## gas-phase dissociative electron attachment e⁻ + Mo(iPr)Cl5 → MoCl5 + iPr⁻
r2SCAN-D4//ωB97X-D3(BJ) results
remark: not checked against measurements
thermodynamic threshold (T = 0 K): 0.87 eV

## the gas-phase ion-pair formation e⁻ + Si(SiH3)2 → Si(SiH3)⁺ + SiH3⁻ + e⁻
PBE0-D3(BJ)//ωB97X-D3(BJ) results
remark: not checked against measurements
thermodynamic threshold (T = 0 K): 9.10 eV